Calculated properties

optB86b-vdW on r2SCAN geometries gives dissolved Cd in Ti2N (P42/mnm) (rich limits set by the pure elements or spontaneous vacancies, ignoring other compounds) (remark: the same calculation in r2SCAN missed its lab check; this route is in doubt) an activation energy for Ti-vacancy-mediated diffusion at equilibrium under Ti-rich conditions, referenced to the most stable site of 5.19 eV and an equilibrium activation energy for diffusion by the Ti vacancy mechanism, relative to its most stable site (N-rich limit) of 3.02 eV.
optB86b-vdW on r2SCAN geometries predicts that dissolved In in TiB2 (P6/mmm) (rich limits set by the pure elements or spontaneous vacancies, ignoring other compounds) (remark: the same calculation in r2SCAN missed its lab check; may not be converged with the cell's size; this route is in doubt) has an activation energy for Ti-vacancy-mediated diffusion at equilibrium under Ti-rich conditions, referenced to the most stable site of 10.63 eV and an equilibrium activation energy for diffusion by the Ti vacancy mechanism, relative to its most stable site (B-rich limit) of 7.34 eV.